gaseous B(NH2), name: amidoboron | binary-encounter-Bethe (BEB) theory on Hartree-Fock orbitals with an ωB97M-V threshold (remark: not checked against measurements) | electron-impact ionisation rate coefficient for Maxwellian electrons at kT = 2 eV 2.5e-16 m³/s | electron-impact ionisation rate coefficient for Maxwellian electrons at kT = 3 eV 1.6e-15 m³/s | electron-impact ionisation rate coefficient for Maxwellian electrons at kT = 5 eV 8.5e-15 m³/s | electron-impact ionisation rate coefficient for Maxwellian electrons at kT = 10 eV 3.7e-14 m³/s